DFT results

Compound, Symmetry, Case, Theory, E_surf [J/m^2]
Mn3Ni2Zn, P-3m1, (10-10) surface, r²SCAN, 1.8
Os1 Sb3 Ta1, "P-4c2, #116", (111) surface, r²SCAN, 0.7